Simulation summary

With revPBE0, we obtain for iron replacing vanadium in tetragonal MoO5V in P4/n (1 of 4 replaced) a calculated gap between the highest occupied and lowest unoccupied levels of 2.449 eV, a total magnetization of the cell of 7 μB and a highest spin moment of any atom of 3.886 μB.

With hybrid DFT (HSE06), we obtain for rhombohedral As8Sc3Y5 in R-3m a calculated gap between the highest occupied and lowest unoccupied levels of 0.000 eV.

With hybrid DFT (HSE06), we obtain for Si substituting for In (site 2 of 3) in In3Al3P5As in P1 (1 in 6) a calculated gap between the highest occupied and lowest unoccupied levels of 0.000 eV.

With hybrid DFT (HSE06), we obtain for arsenic replacing tellurium (site 1 of 3) in rhombohedral Pb3SeSnTe3 in R3m (1 of 12 replaced) a calculated gap between the highest occupied and lowest unoccupied levels of 0.000 eV.